Calculated properties

Calculations on AlPtTa (No. 216) with LDA yield a lowest q = 0 optical phonon frequency ν_opt (minus sign if imaginary) of 185.1 cm-1.
Calculations on ordered IrIn0.2Al0.8 (No. 123) with HSE06 yield a calculated band gap of 0.00 eV.